Simulation summary

Cu5IrWTi3 (Amm2) (at 6 GPa) was studied in r²SCAN, where its longest center-to-vertex distance in the Cu coordination polyhedron equals 3.069 Å and its dilatation ΔV/V equals -2.980 %.

CuBe3 (C2/m) (-1% biaxial strain in the (010) plane) was studied in DFT-LDA, where its longest center-to-vertex distance in the Cu coordination polyhedron equals 2.694 Å and its strain perpendicular to the (010) plane equals 1.349 %.

Ag3Cu2NiSn2 (Pmm2) (-0.75% biaxial strain in the (001) plane) was studied in r²SCAN (remark: doubtful), where its longest center-to-vertex distance in the Cu coordination polyhedron equals 3.079 Å.

SnCuAg2 (Pmm2) (+1% biaxial strain in the (001) plane) was studied in GGA-PBE, where its longest center-to-vertex distance in the Cu coordination polyhedron equals 3.036 Å and its strain perpendicular to the (001) plane equals -1.117 %.

Within GGA-PBEsol, Cu2Mn2GeSb (Pmm2) is found to have a longest center-to-vertex distance in the Cu coordination polyhedron of 2.755 Å.

Within GGA-PBEsol, copper diphosphide (P21/c) (+0.8% uniaxial strain along [010]) is found to have a longest center-to-vertex distance in the Cu coordination polyhedron of 2.438 Å.

Au3Cu4 (Imm2) (-1% biaxial strain in the (001) plane) was studied in GGA-PBEsol, where its longest center-to-vertex distance in the Cu coordination polyhedron equals 2.971 Å.

Within r²SCAN, TiCu (Amm2) (-1% uniaxial strain along [100]) is found to have a longest center-to-vertex distance in the Cu coordination polyhedron of 2.861 Å and an average Poisson strain of 0.324 %.

Within GGA-PBEsol, SnCuNi2 (Ama2) (-2.4% biaxial strain in the (001) plane) is found to have a longest center-to-vertex distance in the Cu coordination polyhedron of 2.871 Å and a strain perpendicular to the (001) plane of 2.802 %.

Within GGA-PBEsol, Cu3Ni (C2/m) (+1.5% biaxial strain in the (001) plane) is found to have a longest center-to-vertex distance in the Cu coordination polyhedron of 2.549 Å and a strain perpendicular to the (001) plane of -1.823 %.

Within GGA-PBEsol, Cu3Co (Pmmm) is found to have a longest center-to-vertex distance in the Cu coordination polyhedron of 2.551 Å.

Within GGA-PBEsol, Ag2CuO3 (C2/c) (+4.5% uniaxial strain along [100]) is found to have a longest center-to-vertex distance in the Cu coordination polyhedron of 1.913 Å and an average Poisson strain of -2.334 %.

CuTa (C2/m) (-1% biaxial strain in the (010) plane) was studied in GGA-PBE, where its longest center-to-vertex distance in the Cu coordination polyhedron equals 3.214 Å and its strain perpendicular to the (010) plane equals 1.237 %.

Within GGA-PBEsol, SnNiCu2 (Amm2) (+1% biaxial strain in the (001) plane) is found to have a longest center-to-vertex distance in the Cu coordination polyhedron of 2.964 Å and a strain perpendicular to the (001) plane of -1.090 %.

VCuBr2F (P2/m) (at 5 GPa) was studied in r²SCAN, where its longest center-to-vertex distance in the Cu coordination polyhedron equals 2.507 Å and its dilatation ΔV/V equals -8.542 %.